Computed values

We ran RPBE//rev-vdW-DF2 on Mo((CH3)3CN)2(CH3NCH2)(N(CH3)2) adsorbed on Mo(110) (remark: the same calculation in rev-vdW-DF2 missed its lab check) and found that its E_f (vs. Mo(s), CH4(g), NH3(g), H2(g)) is 12.01 eV.
When SiF2 adsorbed on Co/Si-terminated CoSi(100) is calculated with detailed balance with unit sticking on rev-vdW-DF2 (remark: this method missed its lab check on binding energies), the base-10 logarithm of the desorption rate constant in s⁻¹ at 200 °C is -5.5, the base-10 logarithm of the desorption rate constant in s⁻¹ at 300 °C is -1.7 and the base-10 logarithm of the desorption rate constant in s⁻¹ at 400 °C is 0.9.
When gaseous OF2⁺ (doublet, cation of: oxygen difluoride) is calculated with ωB97X-D3(BJ), the harmonic vibrational frequency of mode 1 of 3 (ascending order) is 602 cm^-1, the harmonic vibrational frequency of mode 2 of 3 (ascending order) is 1076 cm^-1 and the harmonic vibrational frequency of mode 3 of 3 (ascending order) is 1190 cm^-1.
When the gas-phase dissociative electron attachment e⁻ + SiF(NH2) → Si(NH2)⁻ + F is calculated with B2GP-PLYP-D3(BJ)//ωB97X-D3(BJ) (remark: not checked against measurements; a ground state's spin is unsure), the thermochemical reaction threshold ΔE(0 K) is 6.32 eV.